Calculated properties

crystal, case, theory, remark, Bader charge of Ru (ground state) [e], "Bader charge of Ru (with the core hole, counting its charge) [e]"
pristine Ru(0001), "surface Ru atom (bonded to 9 Ru, and to N, Co and C of the adsorbate; level with the adsorbate-free surface's top heavy atom) beside intact adsorbed Co(CO)3(NO), surface concentration Γ = 0.99 nm⁻²", r2SCAN on r2SCAN+rVV10 geometries, "partly dissociated, with a bond stretched by over 18%", 0.18, -0.12